Calculated properties

Q: What does LAK on r²SCAN geometries give for an O atom (bonded to 3 In and 1 Zn; 2.81 Å from the defect) (the higher in coupling of 2 such) at an O vacancy holding one H (charge +1; as H on metal; the missing O was bonded to 4 In; nearest metals In at 2.2 Å, In at 2.3 Å, In at 2.5 Å, In at 2.7 Å and Zn at 2.9 Å) in a-In-Zn-O (cation ratio In:Zn = 5:1) (remark: such values missed their lab check; a learned potential made the glass; the sign means little, as η is near 1)?
A: The quadrupole coupling C_Q of ¹⁷O is -1.44 MHz.

Q: What does LAK on r²SCAN geometries give for an O atom (bonded to 1 In and 2 Ga; to 1 In, 2 Ga and 1 Zn without the defect; 2.72 Å from the defect) at an O vacancy holding one H (charge -1; as H on metal; the missing O was bonded to 1 In, 1 Ga and 1 Zn; nearest metals Zn at 2.0 Å, In at 2.1 Å, Ga at 2.2 Å, Ga at 2.6 Å and Ga at 2.9 Å) in amorphous InGaZnO4 (remark: such values missed their lab check; a learned potential made the glass; it may ionize in a larger cell; metals trap two of the electrons, and in HSE06 such forms are almost never as stable as charge +1)?
A: The quadrupole coupling C_Q of ¹⁷O is 4.51 MHz.

Q: What does LAK on r²SCAN geometries give for an O atom (bonded to 3 In and 1 Zn at 2.00 to 2.19 Å) in amorphous In-Ga-Zn oxide (In:Ga:Zn = 5:1:3) (defect-free, quenched sample 1) (remark: such values missed their lab check; a learned potential made the glass)?
A: The quadrupole coupling C_Q of ¹⁷O is -0.79 MHz.

Task: estimate the r2SCAN result for an O atom (bonded to 3 Ga; 3.16 Å from the defect) at an O vacancy holding one H (charge -1; as H on metal; the missing O was bonded to 3 Ga; nearest metals Ga at 1.8 Å, Ga at 1.9 Å, Ga at 2.2 Å, Ga at 3.3 Å and Ga at 3.9 Å) in a-In-Ga-O (cation ratio In:Ga = 1:5) (remark: such values missed their lab check; a learned potential made the glass; metals trap two of the electrons, and in HSE06 such forms are almost never as stable as charge +1).
Answer: quadrupole coupling C_Q of ¹⁷O -4.53 MHz and field-gradient asymmetry η 0.33

Q: What does r2SCAN give for an O atom (bonded to 2 In and 1 Ga; 3.31 Å from the defect) at an O vacancy holding one H (charge +1; as H on metal; the missing O was bonded to 1 In and 3 Zn; nearest metals Zn at 2.0 Å, In at 2.1 Å, Zn at 2.4 Å, Zn at 2.5 Å and Zn at 3.4 Å) in a-In–Ga–Zn–O with cation ratio In:Ga:Zn = 3:1:2 (remark: such values missed their lab check; a learned potential made the glass)?
A: The quadrupole coupling C_Q of ¹⁷O is 4.83 MHz and the field-gradient asymmetry η is 0.26.

Q: What does HSE06 on r²SCAN geometries give for an O atom (bonded to 1 In and 3 Zn; 3.06 Å from the defect) (the higher in coupling of 2 such) at an O vacancy (charge +2; the missing O was bonded to 1 In and 3 Zn; nearest metals In at 2.1 Å, Zn at 2.3 Å, Zn at 2.7 Å, Zn at 3.1 Å and Zn at 3.2 Å) in a-In-Zn-O (cation ratio In:Zn = 1:3) (remark: such values missed their lab check; a learned potential made the glass)?
A: The quadrupole coupling C_Q of ¹⁷O is 3.16 MHz.

Task: estimate the HSE06 on r²SCAN geometries result for an O atom (bonded to 4 In; 2.57 Å from the defect) at an O vacancy holding two H (charge 0; as two H on metals; the missing O was bonded to 2 In, 1 Ga and 1 Zn; nearest metals Ga at 2.2 Å, Zn at 2.2 Å, In at 2.2 Å, In at 2.3 Å and In at 3.6 Å) in amorphous In-Ga-Zn oxide (In:Ga:Zn = 10:1:1) (remark: such values missed their lab check; a learned potential made the glass).
Answer: quadrupole coupling C_Q of ¹⁷O -3.46 MHz

Task: estimate the r2SCAN result for an O atom (bonded to 3 In; 3.06 Å from the defect) at interstitial H (charge -1; as a hydroxyl; nearest metals In at 2.6 Å, In at 2.6 Å, In at 3.2 Å, Ga at 3.2 Å and In at 3.3 Å) in a-In-Ga-O (cation ratio In:Ga = 3:1) (remark: such values missed their lab check; a learned potential made the glass; it may ionize in a larger cell; metals trap two of the electrons, and in HSE06 such forms are almost never as stable as charge +1).
Answer: quadrupole coupling C_Q of ¹⁷O 4.18 MHz and field-gradient asymmetry η 0.18